{"formula": "BeZn3Se4", "sg": "P-43m, cubic", "case": "at 300 kelvin", "xc": "DFT-r2SCAN", "median phonon MFP for thermal transport [nm]": 130, "median v_g (heat carriers) [km/s]": 2.2, "median phonon lifetime (heat-carrying modes) [ps]": 48}
{"formula": "LiSmEu2O4", "sg": "Pnma", "case": "at 600 K", "xc": "DFT-r2SCAN", "median phonon MFP for thermal transport [nm]": 12, "median v_g (heat carriers) [km/s]": 2.4, "median phonon lifetime (heat-carrying modes) [ps]": 5.0}
{"formula": "LaAl3B4O12", "sg": "R32, rhombohedral", "case": "at 600 kelvin", "xc": "DFT-r2SCAN", "median phonon MFP for thermal transport [nm]": 8.2, "median v_g (heat carriers) [km/s]": 3.3, "median phonon lifetime (heat-carrying modes) [ps]": 2.5}
{"formula": "BaSrF4", "sg": "P4/mmm", "case": "at 300 K", "xc": "DFT-r2SCAN", "median phonon MFP for thermal transport [nm]": 34, "median v_g (heat carriers) [km/s]": 2.4, "median phonon lifetime (heat-carrying modes) [ps]": 10}
{"formula": "BaS2", "sg": "C2/c, monoclinic", "case": "at 300 kelvin", "xc": "r²SCAN+rVV10", "median phonon MFP for thermal transport [nm]": 24, "median v_g (heat carriers) [km/s]": 1.9, "median phonon lifetime (heat-carrying modes) [ps]": 12}
{"formula": "Ca3SF3", "sg": "R-3", "case": "at 600 K", "xc": "DFT-r2SCAN", "median phonon MFP for thermal transport [nm]": 9.8, "median v_g (heat carriers) [km/s]": 3.4, "median phonon lifetime (heat-carrying modes) [ps]": 2.6}
{"formula": "Zn2Sn2AsP3", "sg": "C2", "case": "at 300 K", "xc": "DFT-r2SCAN", "median phonon MFP for thermal transport [nm]": 510, "median v_g (heat carriers) [km/s]": 2.8, "median phonon lifetime (heat-carrying modes) [ps]": 170}
{"formula": "NbMnO4", "sg": "C2/m, monoclinic", "case": "at 300 kelvin", "xc": "r²SCAN+U", "median phonon MFP for thermal transport [nm]": 35, "median v_g (heat carriers) [km/s]": 3.0, "median phonon lifetime (heat-carrying modes) [ps]": 9.9}
{"formula": "Sr6Te3SeS2", "sg": "C2/m, monoclinic", "case": "at 300 kelvin", "xc": "r²SCAN+rVV10", "median phonon MFP for thermal transport [nm]": 37, "median v_g (heat carriers) [km/s]": 2.0, "median phonon lifetime (heat-carrying modes) [ps]": 16}
{"formula": "CdK6O4", "sg": "P63mc, hexagonal", "case": "at 300 kelvin", "xc": "DFT-r2SCAN", "median phonon MFP for thermal transport [nm]": 24, "median v_g (heat carriers) [km/s]": 2.1, "median phonon lifetime (heat-carrying modes) [ps]": 8.9}
{"formula": "InO", "sg": "I4/mmm", "case": "at 600 K", "xc": "DFT-r2SCAN", "median phonon MFP for thermal transport [nm]": 48, "median v_g (heat carriers) [km/s]": 2.7, "median phonon lifetime (heat-carrying modes) [ps]": 17}
{"formula": "GeAsP", "sg": "C2, monoclinic", "case": "at 300 kelvin", "xc": "r²SCAN+rVV10", "median phonon MFP for thermal transport [nm]": 230, "median v_g (heat carriers) [km/s]": 2.8, "median phonon lifetime (heat-carrying modes) [ps]": 78}